{"formula": "InGaPSb", "sg": "P3m1", "xc": "SevenNet-0 (machine-learned potential)", "formation enthalpy [eV atom⁻¹]": -0.1}
{"formula": "delta-TiN", "case": "Nᵢ⁰ center, 54-atom supercell", "xc": "optB86b-vdW", "D(E) averaged from about 0.4 eV below to about 0.4 eV above EF [states/eV per atom]": 0.384}